DFT results

When tetragonal CrNi5 [No. 123] is calculated with DFT (PBEsol), the formation energy from the elements is 0.00 eV atom⁻¹.
We ran DFT (PBEsol) on a neutral S antisite on the Se site (S_Se) in triclinic CdAl2S3Se [No. 1] (35-atom cell, chemical potentials of the pure elements) and found that its formation enthalpy is -0.37 eV.
We ran DFT (r2SCAN) on the (100) surface of Ni3Cu4 [C2/m] (5.4 Å film) and found that its work function is 4.49 eV.
When a tetragonal MoNiCu2(110) slab [No. 99] (d_slab = 7.3 Å) is calculated with DFT (r2SCAN), the E_surf is 2.27 J/m².
We ran PBEsol+D3(BJ) on a monoclinic In2Al(001) slab [No. 15] (d_slab = 6.7 Å) (remark: doubtful: it includes the strain energy of another functional's geometry) and found that its E_surf is 0.92 J/m².
When a hexagonal SrPtIn(10-10) slab [No. 189] (d_slab = 6.6 Å) is calculated with DFT (LDA) (remark: doubtful: it includes the strain energy of another functional's geometry), the E_surf is 1.06 J/m².
We ran hybrid DFT (HSE06) on a neutral vacant P site (Vac_P) (site 2 of 2) in triclinic Ga6P2AsSb3 [No. 1] (supercell size: 24 atoms) and found that its calculated E_LUMO − E_HOMO is 0.000 eV.
When a Ga-for-Cr substitution (Ga_Cr) in rock-salt CrN [No. 225] (on 1 of 16 sublattice sites) is calculated with DFT (r2SCAN) (remark: not the ground state), the average DOS within approximately ±0.4 eV of the Fermi level is 0.387 states/eV per atom, the electron spin polarization in an energy window around EF is 84.30 % and the largest on-site spin moment is 2.881 μ_B.
When the (10-10) surface of Au7In6Sb2 [P-3m1] (7.9 Å film) is calculated with DFT (r2SCAN), the average nearest-neighbor distance ⟨dNN⟩ is 2.736 Å, the height difference between the highest and lowest nuclei in the film is 6.823 Å and the smallest interatomic separation is 2.703 Å.
When a Te-for-Zr substitution (Te_Zr) in monoclinic ZrS3 [No. 11] (on 1 of 8 sublattice sites) is calculated with r2SCAN0, the calculated maximum bandgap in the neighbourhood of the Fermi energy is 2.784 eV and the calculated E_LUMO − E_HOMO is 2.784 eV. In experiments on undoped ZrS3 (monoclinic, P21/m), the optical gap is 2.17 eV (single crystal, optical transmission).
When a 2D sheet of monoclinic Hf2Ta2S3Se5 [No. 6] (layer number N = 1) is calculated with r2SCAN+D3(BJ), the formation energy from the elements is -1.24 eV atom⁻¹.
When a neutral vacant Rh site (Vac_Rh) (site 4 of 4) in tetragonal Sc2TaRh9 [No. 123] (48-atom cell, chemical potentials of the pure elements) is calculated with DFT (r2SCAN), the formation enthalpy is 2.52 eV.
When a Sb-for-Ti substitution (Sb_Ti) in rhombohedral MgTiF6 [No. 148] (on 1 of 4 sublattice sites) is calculated with r2SCAN+D3(BJ)-ATM (remark: doubtful: it includes the strain energy of another functional's geometry), the ΔE_sub is 7.19 eV.
We ran r2SCAN+SOC on a neutral vacant Cu site (Vac_Cu) (next to 8 Au and 4 Cu) in monoclinic Au4Cu3In [No. 12] (32-atom cell, chemical potentials of the pure elements) and found that its formation enthalpy is 0.49 eV.
When a tetragonal Cr4Ru(100) slab [No. 87] (d_slab = 9.6 Å) is calculated with DFT (r2SCAN), the E_surf is 3.22 J/m².
We ran DFT (r2SCAN) on a monoclinic Al2NP(010) slab [No. 8] (d_slab = 8.7 Å) and found that its CBM depth below vacuum is 3.86 eV.
We ran r2SCAN+rVV10 on Pd substituting for Ni (next to 12 Ni) in CrNi7 [Fm-3m] (1 in 28) and found that its average DOS within approximately ±0.4 eV of the Fermi level is 1.204 states/eV per atom, its electron spin polarization in an energy window around EF is -24.90 %, its total spin moment per cell is 28.13 μ_B and its largest on-site spin moment is 2.769 μ_B.
We ran hybrid DFT (HSE06) on an orthorhombic ScZr4In(010) slab [No. 65] (d_slab = 21.2 Å) and found that its work function is 3.82 eV.
We ran DFT (LDA) on Cd substituting for Cu in YScAgCu [P4mm] (1 in 8) (remark: doubtful: it includes the strain energy of another functional's geometry) and found that its ΔE_sub is -0.09 eV.
When a monoclinic TiTaO4(001) slab [No. 13] (d_slab = 10.0 Å) is calculated with DFT (r2SCAN), the E_surf is 1.49 J/m².
We ran optB88-vdW on Se substituting for Cl in Rb2ZrClBr5 [I4mm] (1 in 4) and found that its total spin moment per cell is 1.001 μ_B and its largest on-site spin moment is 0.425 μ_B.
When the (11-20) surface of PtPd [P-6m2] (9.5 Å film) is calculated with DFT (LDA) (remark: doubtful), the average DOS within approximately ±0.2 eV of the Fermi level is 2.019 states/eV per atom.
When an Au-for-Hf substitution (Au_Hf) in cubic Hf3N4 [No. 220] (on 1 of 12 sublattice sites) is calculated with optB88-vdW, the calculated E_LUMO − E_HOMO is 0.000 eV.
We ran DFT (r2SCAN) on a monoclinic Sb3Te2Se2(001) slab [No. 12] (d_slab = 14.3 Å) and found that its work function is 4.11 eV.